Within B2GP-PLYP-D3(BJ)//ωB97X-D3(BJ), the gas-phase dissociative ionization e⁻ + ZnMe(OH) → ZnMe⁺ + OH + 2 e⁻ (remark: not checked against measurements) is found to have a reaction threshold energy from thermochemistry at 0 K of 11.59 eV. The initial uptake of (1-ethyl-1,4-cyclohexadiene)(ethylbenzene)ruthenium after the inhibitor (dimethylamino)trimethylsilane (100 Pa; a layer with a one-molecule gap in each cell wherever it stays) on clean TiN(100) vs. a-SiO2 with 4.1 OH/nm² (precursor pressure at the surface 10 Pa) was studied in transition-state theory on rev-vdW-DF2//r²SCAN+rVV10 (no better than guessing on published processes) (remark: this method missed its lab check on sticking probabilities; first steps on ideal surfaces, not a film's selectivity; one patch of a glass that a learned potential made; the limits are for a further step that takes 1 s or no time; the reference surface relaxed to a lower form; the slab has a lower form; this approach missed its lab check on selectivity; uptake on SiO2 is rough; uptake on TiN(100) may be too low), where its lower limit of log10 of the uptake rate on TiN(100) over that on SiO2 at 150 °C equals 0.6, its lower limit of log10 of the uptake rate on TiN(100) over that on SiO2 at 250 °C equals 0.6, its upper limit of lg(R_TiN(100)/R_SiO2) at T = 150 °C equals 11.6 and its upper limit of lg(R_TiN(100)/R_SiO2) at T = 250 °C equals 12.3. (cyclopentadienyl)trimethoxohafnium adsorbed on a full inhibitor layer of (dimethylamino)trimethylsilane (bound by SiMe3(NMe2) + H* → SiC3H9* + C2H7N; 2.8 per nm²) on amorphous SiO2 with 4.1 OH/nm² (1.45 nm² supercell, gas pressure 10 Pa) was studied in transition-state theory on rev-vdW-DF2//r²SCAN+rVV10 (remark: not checked against measurements; one patch of a glass that a learned potential made; the slab has a lower form; with estimated vibrations), where its log10 of the fractional coverage of physisorbed or chemisorbed intact molecules in equilibrium with the gas at 250 °C, not counting reactions equals -9.7. Hf(HCl)NCl2 adsorbed on Hf/N-terminated HfN(100) was studied in rev-vdW-DF2, where its shortest Hf–N bond length between adsorbate and surface equals 2.12 Å, its shortest adsorbate-surface Hf-Hf bond length equals 2.98 Å, its shortest Cl–Hf bond length between adsorbate and surface equals 2.68 Å, its shortest N–Hf bond length between adsorbate and surface equals 2.01 Å, its maximum Hf-Cl bond length within the adsorbate equals 3.14 Å and its intra-adsorbate Cl–H bond length equals 1.36 Å. The reaction O-H* + AlCl3 → O-AlCl2* + HCl (first ligand exchange) on hydroxylated (0001) surface of hexagonal La2O3 with 10.0 OH groups per nm² (lateral cell area of 1.20 nm²) was studied in r²SCAN+rVV10, where its d_Al-O (new bond, final state) equals 1.71 Å. Within harmonic transition-state theory on RPBE//rev-vdW-DF2, the dissociation of adsorbed CHCCHCC into adsorbed CCCHCC and H on the Al/Ni-terminated NiAl(110) surface is found to have a log10 of the rate constant of the forward reaction in s⁻¹ at 200 °C of 2.7, a log10 of the rate constant of the forward reaction in s⁻¹ at 300 °C of 4.5, a log10 of the rate constant of the forward reaction in s⁻¹ at 400 °C of 5.9 and a lg(k_rev/s⁻¹) at 300 °C, site-normalised, unit coverages of 6.6. Mo_Si–Si_i complex in tetragonal Mo5Si3 (I4/mcm, no. 140) (lowest-energy structure identified) was studied in RPBE + dilute-defect thermodynamics (remark: not checked against measurements), where its effective formation energy at 300 °C in the stoichiometric crystal equals 5.21 eV, its apparent defect formation energy at 300 °C, 0.2 at.% excess Mo equals 4.83 eV and its apparent defect formation energy at 300 °C, 0.2 at.% excess Si equals 5.80 eV. An O atom (of a hydroxyl; neighbours Ga at 1.95 Å (which has 4 O), In at 2.31 Å (5 O), In at 2.37 Å (5 O); H at 0.983 Å; 0.98 Å from the defect) at interstitial H (charge +1; as a hydroxyl; nearest metals Ga at 2.4 Å, Ga at 2.6 Å, In at 2.7 Å, In at 2.8 Å and In at 2.8 Å) in amorphous InGaZnO4 was studied in r²SCAN ΔSCF (remark: a learned potential made the glass; without the cell's charged background, about 0.2 eV higher per unit of positive charge), where its O 1s chemical shift in binding energy, referenced to the average of all O sites in the defect-free film equals 1.93 eV. Within CCSD(T)//ωB97X-D3(BJ), gaseous CrO2Cl2 (name: dichlorodioxochromium) (remark: not checked against measurements; a large triples correction) is found to have a vertical electron affinity of 3.07 eV, an electron affinity (adiabatic) of 3.63 eV and an anion vertical detachment energy of 3.85 eV. Within PBE0-D3(BJ)//ωB97X-D3(BJ), the Ga⁻ + OH channel in DEA to Ga(OH) in the gas phase (remark: not checked against measurements; an atom's spin-orbit lowering may be too small) is found to have a reaction threshold energy from thermochemistry at 0 K of 4.21 eV. A C atom (bonded to 3 H and C; one of 2 alike) of intact adsorbed HNEt2 on clean RuAl(110) surface (adsorbed at a surface density of 1.00 × 10¹⁴ per cm²) was studied in RPBE ΔSCF on r²SCAN+rVV10 geometries (remark: not checked against measurements), where its core-level C 1s binding-energy shift (relative to C bonded to 3 H and C in gaseous HNEt2, after adding the adsorbate-free surface's work function) equals -1.00 eV. A He interstitial (He_i) in cubic Ni (Fm-3m, no. 225) (ferromagnetic, most stable site, He next to 4 Ni, He taken from He gas) was studied in r²SCAN on rescaled RPBE geometries (remark: not checked against measurements; this functional tends to overestimate metals' moments), where its energy of solution ΔE_sol (ZPE not included) equals 4.75 eV and its ZPE-corrected solution energy (ZPE from RPBE) equals 4.83 eV. Within transition-state theory with Eckart tunneling on PBE0-D3(BJ)//ωB97X-D3(BJ), the gas-phase ligand exchange SiH(CH3)3 + SiH2Cl2 → SiCl(CH3)3 + SiH3Cl (remark: not checked against measurements) is found to have a log10 rate constant (cm3 molecule-1 s-1, 100 °C, high-P limit) of -33.1, a log10 rate constant (cm3 molecule-1 s-1, 200 °C, high-P limit) of -29.1, a log10 rate constant (cm3 molecule-1 s-1, 300 °C, high-P limit) of -26.5 and a log10 rate constant (cm3 molecule-1 s-1, 400 °C, high-P limit) of -24.6. EtSH adsorbed on Si(100)-(2×1), with one Cl on each dimer atom (adsorbed without dissociation, 0.85/nm²) was studied in HSE06-D3//r²SCAN+rVV10 (remark: not checked against measurements), where its binding energy to the surface (negative if bound) equals -0.29 eV. the gas-phase reaction BiMe2(OtBu) → BiMe2 + OtBu was studied in ωB97M-V//PBE0-D3(BJ) (remark: not checked against measurements), where its bond dissociation enthalpy, ΔH_298 equals 254.4 kJ mol⁻¹, its ΔGr at 298 K and 1 bar equals 202 kJ mol⁻¹, its ΔGr at 500 K and 1 bar equals 164 kJ mol⁻¹ and its ΔGr at 700 K and 1 bar equals 127 kJ mol⁻¹. An Y-on-Zn substitution (YZn) in wurtzite OZn (P63mc, no. 186) (charge +1, atom: O with 3 Zn at 2.00 Å and 1 Y at 2.15 Å, 2.2 Å from the defect) was studied in r2SCAN meta-GGA, where its O Bader charge q (ground state) equals -1.32 e and its O Bader charge variation ΔQ with respect to the perfect lattice equals -0.05 e.